Calculated properties

r2SCAN on HSE06 geometries predicts that a nitrogen–gallium defect pair (NO–GaZr) in monoclinic ZrO₂ (charge +3, spin 1/2, on the O site with 3 Zr at a mean 2.09 Å, about C1 symmetry, nucleus: Zr with 6 O at 2.00 to 2.29 Å and 1 N at 2.79 Å, 2.79 Å from the atom with the most spin) (remark: the isotropic part is numerically unsure by about 3 MHz; the isotropic part lacks core polarization; in a test radical the isotropic part was over 25% off the all-electron value) has an a_iso(⁹¹Zr) of 5.95 MHz.
r2SCAN on HSE06 geometries predicts that Al on Zr's site next to W on Hf's site in HfZrO4 (Pc) (polar orthorhombic phase, Hf and Zr in alternate (001) planes, charge -3, spin 1, about C1 symmetry, nucleus: Zr with 7 O at 2.06 to 2.45 Å and 1 W at 2.77 Å, 2.77 Å from the atom with the most spin) (remark: hardly checked against measurements for such a metal; the isotropic part is numerically unsure by about 3 MHz; the isotropic part lacks core polarization; in a test radical the isotropic part was over 25% off the all-electron value) has an a_iso(⁹¹Zr) of 5.73 MHz.